Calculated properties

Calculations on an O atom (neighbours Zn at 1.94 Å (which has 5 O), Zn at 2.00 Å (4 O), In at 2.06 Å (5 O), Zn at 2.20 Å (6 O); 3.27 Å from the defect) at an O vacancy holding one H (charge -1; as H on metal; the missing O was bonded to 3 In and 1 Ga; nearest metals In at 2.1 Å, In at 2.3 Å, Ga at 2.4 Å, In at 2.6 Å and Ga at 3.7 Å) in a-InGaZnO4 with r²SCAN (remark: not checked against measurements; a learned potential made the glass; metals trap two of the electrons, and in HSE06 such forms are almost never as stable as charge +1; without the cell's charged background, about 0.2 eV higher per unit of positive charge; with the core hole its sign may differ) yield an initial-state O 1s binding-energy shift (relative to its element's mean in the defect-free film) of -0.59 eV and an initial-state O 1s binding-energy shift (relative to the same atom without the defect) of -0.96 eV.